Calculated properties

Q: What does HSE06@PBE give for a sheet of Bi2Te2Se (+1% biaxial strain in its plane)?
A: The calculated electronic band gap is 1.29 eV.

Task: estimate the GFN1-xTB (tight binding) result for tantalum tungsten molybdenum sulfide (TaW2MoS8) in P3m1, trigonal (+1.5% uniaxial deformation along [1-100]) (remark: doubtful: it relaxed to a cell whose proportions differ from the given one's by over 8%).
Answer: calculated electronic band gap 0.00 eV

Task: estimate the PBEsol result for Sb4SeS in Pc, monoclinic.
Answer: average volume per atom 25.7 Å³ per atom

Task: estimate the r²SCAN result for the Ta-Al compound TaAl in P4/mmm, tetragonal.
Answer: average volume per atom 16.6 Å³ per atom

Task: estimate the PBE result for yttrium aluminum oxide (YAlO3) in R-3c, rhombohedral (+1% uniaxial deformation along [0001]).
Answer: strain energy 1.048 meV/atom and axial stress under uniaxial loading (tensile positive) 3.224 GPa

Task: estimate the PBE result for yttrium hafnium titanium oxide (Y2HfTiO7) in Cm, monoclinic (+1% (100) biaxial strain, out-of-plane dimension fixed) (remark: doubtful: the k-points may have missed a band edge, or a crossing of bands).
Answer: me* 4.77 m₀

Task: estimate the PET-MAD-S 1.6 (machine-learned potential) result for Mo2Ru2CAs3 in P3m1, trigonal.
Answer: bulk modulus K 167 GPa

Task: estimate the PBE result for scandium indium nitride (Sc4InN5) in C2/m, monoclinic (+1.6% (001) biaxial strain).
Answer: maximum distance from N to its first-shell neighbors 2.380 Å and strain component in the direction normal to (001) -0.958 %

Task: estimate the PBE result for barium strontium hafnium oxide (BaSrHf2O6) in Cmmm, orthorhombic.
Answer: me* 0.48 m₀

Task: estimate the PET-OMAD-S (machine-learned potential) result for the Na-Y-Bi compound NaYBi6 in P4/mmm, tetragonal.
Answer: average volume per atom 29.1 Å³ per atom

Task: estimate the MS2 result for scandium indium aluminum nitride (Sc2In2AlN5) in Cm, monoclinic.
Answer: mh* (harmonic average over directions) 0.704 m₀

Task: estimate the WC result for cubic PbZrO3.
Answer: calculated electronic band gap 2.33 eV

Q: What does PBEsol give for InGaAlSb3 in P3m1 (remark: doubtful: the k-mesh, or the interpolation on it, may be too coarse)?
A: The isotropic shear modulus μ (Hill approximation) is 22.91 GPa, the Hill-averaged Young's modulus is 59.40 GPa, the elastic stiffness constant C11 is 80.01 GPa, the elastic stiffness constant C12 is 38.00 GPa, the ν (Hill average) is 0.296 and the theoretical Vickers hardness (Hv, empirical model) is 3.460 GPa.

Task: estimate the GW (G0W0@PBEsol) result for 3C-SiC.
Answer: calculated electronic band gap 2.23 eV
Experimentally, it has a band gap of 2.39 eV (3C).

Q: What does r²SCAN give for a nanosheet of tantalum platinum sulfide (TaPtS4)?
A: The work function Φ is 5.23 eV.

Task: estimate the SevenNet-l3i5 (machine-learned potential) result for lead zirconium titanium oxide (Pb2ZrTiO6) in R3m, rhombohedral.
Answer: ΔEf -2.36 eV atom⁻¹

Task: estimate the PBE result for tetragonal PbTiO3.
Answer: mh* (harmonic average over directions) 0.485 m₀

Q: What does r²SCAN give for iron cobalt boride (FeCoB2) in P21/m, monoclinic (+2.4% (010) biaxial strain) (remark: doubtful)?
A: The calculated electronic band gap is 0.00 eV.

Q: What does PBE give for the Co-Au-In compound CoAuIn2 in Cmmm, orthorhombic (+3% (100) biaxial strain, out-of-plane dimension fixed)?
A: The strain energy is 17.42 meV/atom and the average in-plane stress (σxx + σyy)/2 (tensile > 0) is 4.411 GPa.

Q: What does PBE+D3(BJ) give for magnesium zinc oxide (Mg3ZnO4) in R-3m, rhombohedral?
A: The calculated electronic band gap is 3.33 eV.

Q: What does PBE give for ZrMoSi4 in Cmme?
A: The average volume per atom is 15.1 Å³ per atom.

Q: What does LDA give for Co3Ni3Cd2C2 in Pmmm?
A: The average volume per atom is 10.6 Å³ per atom.

Task: estimate the PBE result for MgZnO2 in Cmmm (-1.6% biaxial strain in the (001) plane).
Answer: lattice constant a 7.743 Å, unit-cell parameter b 7.764 Å, cell parameter along the c axis 3.350 Å, ρ_calc 4.013 g/cm3, mean distance to the closest neighbouring atom 1.963 Å and shortest O–neighbor distance in the first coordination shell 1.953 Å

Q: What does PBE+U give for lithium vanadium niobium oxide (LiVNbO4) in P4322, tetragonal?
A: The lattice constant a is 6.153 Å and the cell parameter along the c axis is 8.735 Å.

Q: What does PBE give for Sn3C5 in P-43m (remark: doubtful: it includes the strain energy of another functional's geometry)?
A: The ΔEf is 1.17 eV atom⁻¹.

Q: What does PBEsol give for Co2AuCu3Sn6 in P312 (+1.2% uniaxial strain along [11-20])?
A: The density of states within about 0.4 eV of the Fermi energy is 0.520 states/eV per atom and the axial stress under uniaxial loading (tensile positive) is 1.237 GPa.

Task: estimate the r²SCAN result for Na2SiO3 in Cmc21, orthorhombic.
Answer: me* 0.48 m₀

Task: estimate the PBE result for rock-salt NiO (+0.8% (110) biaxial strain) (remark: not the ground state).
Answer: density of states within about 0.2 eV of the Fermi energy 0.522 states/eV per atom, average Fermi velocity 2.807 10⁵ m/s, spin polarization near EF 9.99 % and largest local magnetic moment (spin contribution) 1.483 Bohr magnetons
As measured, unstrained NiO (Fm-3m) has an ordered moment of 1.81 μB (single crystal, for Ni, spin moment gS, neutron diffraction).

Q: What does PBE give for ruthenium tungsten niobium oxide (RuW2NbO8) in Cmmm, orthorhombic (at 12 GPa) (remark: doubtful)?
A: The density of states within about 0.4 eV of the Fermi energy is 0.299 states/eV per atom.

Task: estimate the TPSS result for the Ni-Pt compound Ni3Pt in Pm-3m, cubic (in the Ni3Fe lattice) (remark: doubtful).
Answer: net magnetic moment μ 0.50 μ_B/atom
In experiments on unstrained Ni3Pt (Cu3Au type (L1_2), ordered, Pm-3m), the saturation moment per atom is 0.38 μB (annealed, ordered; extrapolated to 0 K).

Task: estimate the PBEsol+D3(BJ) result for In2CO in R-3m, rhombohedral (remark: doubtful).
Answer: density of states within about 0.4 eV of the Fermi energy 0.180 states/eV per atom

Task: estimate the PBE+D3 result for the Cd-In compound CdIn in Pmmn, orthorhombic (-4.5% (001) biaxial strain).
Answer: density of states within about 0.2 eV of the Fermi energy 0.412 states/eV per atom